Computed values

Task: estimate the harmonic transition-state theory on optB88-vdW//rev-vdW-DF2 result for MoOCl4(ads) → MoOCl3(ads) + Cl(ads) on Mo(321) at an Al precoverage of 5.4 nm⁻² (in-plane cell area 1.11 nm²) (remark: the same calculation in rev-vdW-DF2 missed its lab check on clean surfaces' barriers; may be too fast, as any rise to the separated fragments isn't counted).
Answer: log10 of the reaction probability per collision from the gas (300 °C) 0.0

Task: estimate the RPBE//rev-vdW-DF2 result for the dissociation of adsorbed AlI3 into adsorbed AlI2 and I on Al/Ir-terminated IrAl(110) at a preadsorbed Ir coverage of 15.6 nm⁻² (in-plane cell area 1.02 nm²).
Answer: energy of the transition state relative to the gas-phase reactant -1.63 eV

Task: estimate the r²SCAN result for the In_Si defect in cobalt disilicide [Fm-3m] (remark: not checked against measurements; may not be converged with the cell's size).
Answer: solution energy (against bulk In and bulk Si) 2.15 eV

Q: What does PBEsol on rescaled r2SCAN geometries give for a freestanding 0.65-nm-diameter nanowire oriented along the [0001] direction of tantalum heminitride [P-3m1] (12 atoms/cell, cell formula Ta8N4)?
A: The largest atomic magnetic moment is 0.08 μB, the lowest atomic magnetic moment (negative if opposed to the largest) is -0.01 μB and the net sum of the atomic magnetic moments (per 12-atom cell) is 0.17 μB.

Task: estimate the r2SCAN+rVV10 result for the CHF3 + bare rutile SnO2(110) system (adsorbed without dissociation, 0.78/nm²).
Answer: net Bader charge on the adsorbate 0.00 e and vacuum level shift on adsorption -0.27 eV

Q: What does a mean-field microkinetic model on r2SCAN+rVV10//rev-vdW-DF2 (worse than guessing on published processes) give for an AB-type thermal ALD process for Rh on Rh(100) (A = Rh(cod)Cp, B = N2H4) (doses: 10 Pa for 2 s then 100 Pa for 10 s, with 5 s purges, cod: 1,5-cyclooctadiene) (remark: this model missed its lab check; the model has no sink for the precursor's carbon, so any that stays limits growth; no growth of Rh; that may be false, as this functional puts deposition too far uphill)?
A: The net Rh growth per cycle (400 °C) is 0.082 atoms/nm².

Task: estimate the HSE06 result for interstitial Cu in orthorhombic Sb2Se3 [Pnma] (remark: a lower state may be missing; a charge may not be stable; this method missed its lab check).
Answer: highest stable charge 3 e

Q: What does HSE06 on r2SCAN+rVV10 geometries give for polar o-HfO2 co-doped on the cation sublattice with Sr (3.12%) and W (3.12%) (fully relaxed at zero stress, one Hf30SrWO64 special quasirandom structure, uniform switching path that exchanges the polar and spacer layers) (remark: not checked against measurements; may be too low, as this method's own top may lie elsewhere; another path to the same state is lower)?
A: The switching barrier is 27.9 meV per formula unit.